Computed values

Task: estimate the PBEsol+D3(BJ) result for orthorhombic Cs1 Hg2 Te4 Tl1 in I222 (remark: doubtful: it relaxed to a cell whose proportions differ from the given one's by over 8%).
Answer: ΔH_f -0.25 eV/atom

Q: What does PET-OMAD-S (machine-learned potential) give for tetragonal Ag4 Bi3 Sb1 Zn4 in I4mm?
A: The ΔH_f is 0.05 eV/atom.

Task: estimate the r2SCAN meta-GGA result for cubic Ag3 Cr1 Te4 in P-43m (remark: doubtful: it includes the strain energy of another functional's geometry).
Answer: ΔH_f -0.06 eV/atom

Q: What does OFR2 give for orthorhombic Ca1 N3 Ru1 in Cmcm (remark: doubtful: it includes the strain energy of another functional's geometry)?
A: The ΔH_f is -0.31 eV/atom.

Q: What does rev-vdW-DF2 give for Nb3S5Se in P3m1?
A: The ΔH_f is -1.16 eV/atom.

Q: What does DFT (PBEsol) give for monoclinic As1 Ga8 In4 P1 Sb10 in Cm?
A: The ΔH_f is -0.09 eV/atom.

Task: estimate the AM05 result for tetragonal Ir1 Mo4 Ti5 in P4/mmm (remark: doubtful: it includes the strain energy of another functional's geometry).
Answer: ΔH_f -0.24 eV/atom

Task: estimate the MACE-MPA-0 (machine-learned potential) result for BaPtTeS6 in P312.
Answer: ΔH_f -0.40 eV/atom

Task: estimate the r2SCAN meta-GGA result for hexagonal B1 Ca1 Cu1 Ni3 in P6/mmm.
Answer: ΔH_f -0.33 eV/atom

Task: estimate the HSE06 hybrid DFT result for NbVNi6 in P-6m2 (remark: doubtful: it includes the strain energy of another functional's geometry).
Answer: ΔH_f -0.14 eV/atom

Task: estimate the r2SCAN meta-GGA result for orthorhombic Ge1 Hf3 N1 in Cmcm.
Answer: ΔH_f -1.26 eV/atom

Task: estimate the MACE-MPA-0 (machine-learned potential) result for rhombohedral Al2 As2 In3 Sb3 in R3m.
Answer: ΔH_f -0.18 eV/atom